Computed values

[r2SCAN with HSE06 band edges] orthorhombic MgHf2O5 [#63], interstitial H, under the most favorable growth conditions for the defect: energy of formation for net charge +1 with the electron chemical potential at the VBM = -2.31 eV, energy of formation for net charge -1 with the electron chemical potential at the VBM = 6.08 eV